DFT results

crystal  case  theory  ⁹¹Zr quadrupole coupling constant C$_{Q}$ [MHz]  spin density integrated over the atom's Voronoi cell [electrons]
m-ZrO$_{2}$  Ge$_{Zr}$-O$_{i}$, charge +1, spin 1/2, about C1 symmetry, nucleus: Zr with 8 O at 2.07 to 2.83 Å, 2.21 Å from the atom with the most spin  r2SCAN on HSE06 geometries  27.5  -0.002